Calculated properties

CH3C(CH2)NC(CH2)NC(CH3)CH3 adsorbed on Al/Cu-terminated η2-CuAl(001) (axes b < c < a)
functional: RPBE//rev-vdW-DF2
remark: the same calculation in rev-vdW-DF2 missed its lab check
formation energy relative to CH4(g), NH3(g) and H2(g): 9.87 eV

Rh(CH3)(CO)2 adsorbed on the Rh (100) facet
functional: optB88-vdW//rev-vdW-DF2
remark: the same calculation in rev-vdW-DF2 missed its lab check
ΔE_form (ref. Rh(s), CH4(g), H2O(g), H2(g)): 2.36 eV

AlHCl adsorbed on Al-terminated D023-ZrAl3(110)
functional: rev-vdW-DF2
remark: this method missed its lab check
reaction energy for formation from Al(s) and HCl(g): -1.86 eV

interstitial H in amorphous In-Nb oxide (In:Nb = 5:1), mean over 3 sites with 1 In + 1 Nb around the hydroxyl's O, Fermi level at the conduction band minimum, against ½H2
functional: HSE06
remark: a learned potential made the glass; not checked against measurements; single trapped electrons weren't searched, and may be lower in hybrids
charged-state formation energy (q = +1): -0.51 eV